Computed values

Within PET-MAD-S 1.6+D3(BJ) (machine-learned potential), orthorhombic Hf4N4AtBr3 (Fmm2, #42) is found to have a volume of 22 Å³/atom.

orthorhombic yttrium oxyorthogermanate (Y2GeO5) (Cmc21, #36) was studied in SG4 (remark: doubtful), where its hole mass (harmonic mean over directions) equals 1.671 m_e.

rhombohedral ZnY2GeO6 (R3, #146) was studied in MN15-L (remark: doubtful), where its hole mass (harmonic mean over directions) equals 1.900 m_e.

Within PBEsol, magnesium metasilicate post-perovskite is found to have a formation energy of -2.7 eV/atom. As measured, MgSiO3 (phase not stated) has a formation enthalpy of -370.2 kcal/mol (298 K).

orthorhombic ZnRh2Hf (Pmmm, #47) was studied in r2SCAN+SOC, where its formation energy equals -0.9 eV/atom.

Within PBEsol, orthorhombic ordered NaIn0.5Ga0.5H2 (Amm2, #38) is found to have a hole mass (harmonic mean over directions) of 0.241 m_e.

trigonal Nb2TaS2Se4 (P3m1, #156) was studied in rVV10, where its elastic constant C33 equals 52.05 GPa, its elastic constant C44 equals 14.20 GPa and its Poisson's ratio (Hill average) equals 0.241.

Within PET-OMat-S (machine-learned potential), tetragonal Ga2AgLu3 (P4/mmm, #123) (remark: doubtful: it relaxed to a cell whose proportions differ from the given one's by over 8%) is found to have a shear modulus (Hill average) of 27.15 GPa, a Young's modulus (Hill average) of 71.88 GPa, an elastic constant C11 of 81.18 GPa, an elastic constant C12 of 56.46 GPa, an elastic constant C13 of 62.82 GPa and an elastic constant C33 of 87.99 GPa.

Within AM05, trigonal Al3Ga5N7Sb (P3m1, #156) is found to have a computed band gap of 0.0 eV.

Within r2SCAN, orthorhombic HfCu2BaS4 (I222, #23) (ε_[100] = +2.4%, uniaxial) is found to have an energy relative to the unstrained cell of 2.843 meV/atom and a uniaxial stress, positive in tension of 1.583 GPa.

ZrMoN (P4/nmm) (at 8 GPa) was studied in HSE06, where its density of states within about 0.2 eV of the Fermi level equals 0.305 states/eV per atom.

MgAgZn (I4mm) was studied in SCAN+rVV10, where its volume equals 16 Å³/atom.

LaNiAl3 (I4mm) was studied in BLYP, where its density of states within about 0.2 eV of the Fermi level equals 0.580 states/eV per atom.

hexagonal ZnNi2Y (P63/mmc, #194) was studied in WC, where its density of states within about 0.2 eV of the Fermi level equals 0.556 states/eV per atom.

Within PBEsol, MgPbZnSe3 (P3m1) is found to have a lowest optical phonon at the zone centre (negative if imaginary) of 11.82 cm⁻¹, a mean electronic relative permittivity of 7.286 and a long-wavelength refractive index (mean over directions) of 2.699.

Within HISS, ScAgCuIn (F-43m) (-2% biaxial strain in the (001) plane) is found to have a volume of 18 Å³/atom.

Within PET-OMat-S+D3(BJ) (machine-learned potential), hexagonal lanthanum lutetium oxide (LaLuO3) (P-6m2, #187) is found to have a volume of 20 Å³/atom.

Within PET-OMat-S (machine-learned potential), tetragonal ZnBeTe2 (P-4m2, #115) (ε_[110] = +1.6%, uniaxial) is found to have an energy relative to the unstrained cell of 1.176 meV/atom and a uniaxial stress, positive in tension of 0.891 GPa.

cubic InPd2Hf (Fm-3m, #225) was studied in PBEsol (remark: without LO-TO splitting), where its highest zone-center phonon equals 157 cm-1.

Within HSE06, Zr2GaN (P63/mmc) is found to have a density of states within about 0.2 eV of the Fermi level of 0.276 states/eV per atom.

tetragonal Sr2Ba2As2O (I4/mmm, #139) was studied in PBEsol, where its formation energy equals -1.7 eV/atom.

Within optB86b-vdW, tetragonal BiAgFr2Br2Cl4 (I4/mmm, #139) is found to have a volume of 33 Å³/atom.

tetragonal SnInAg (P42/mmc, #131) was studied in MS-B86bl, where its formation energy equals 0.0 eV/atom.

Within PBEsol, trigonal Ga2InSc3N6 (P3m1, #156) is found to have a computed smallest direct gap of 1.003 eV.

monoclinic BiAlO3 (C2/m, #12) ((001) biaxial strain, ε∥ = +2%, ε⊥ = 0) was studied in r2SCAN+D4, where its energy relative to the unstrained cell equals 8.103 meV/atom and its mean in-plane stress, positive in tension equals 5.108 GPa.

Within LDA, hexagonal ordered Ca2NCl0.5I0.5 (P-6m2, #187) (remark: without LO-TO splitting) is found to have a highest zone-center phonon of 510 cm-1.

cubic FeLaBa2O6 (Fm-3m, #225) was studied in BLYP (remark: not the ground state), where its volume equals 16 Å³/atom.

cubic InTi3B (Pm-3m, #221) was studied in PET-MAD-S 1.6 (machine-learned potential), where its formation energy equals -0.5 eV/atom.

monoclinic Al5NPAs3 (Cm, #8) was studied in r2SCAN, where its formation energy equals -0.7 eV/atom.

rhombohedral ordered Mg0.75Hg0.25Te (R3m, #160) was studied in r2SCAN+rVV10 (remark: doubtful: it includes the strain energy of another functional's geometry), where its formation energy equals -0.8 eV/atom.

monoclinic Hg7S2Se2Te3 (C2/m, #12) was studied in r2SCAN, where its mean distance from the Hg site to its 6 nearest neighbours equals 2.930 Å.

orthorhombic AlGa4In2P7 (Imm2, #44) was studied in HISS, where its computed band gap equals 2.4 eV.